Computed values

FeYGe2O7 (C2/m) by r2SCAN+U → hole mass (along b) 6.3 m_e, hole mass (along a) 14 m_e, hole mass (normal to the ab plane) 36 m_e
lanthanum cobalt ruthenium phosphide (LaCoRuP2) (I-4m2) by r2SCAN → resistivity times mean free path along worst axis 20.2 ×10⁻¹⁶ Ω m²
niobium tungsten molybdenum boride (NbWMo2B4) (Amm2) by r2SCAN → absorption of a small sphere in water (400 to 700 nm) 15 μm²/μm³, absorption of a small sphere in water (700 to 1350 nm) 4.4 μm²/μm³
C16H22Cl2N2O6PdS2 (P-1) by r2SCAN+rVV10 → electron effective mass 27.00 m_e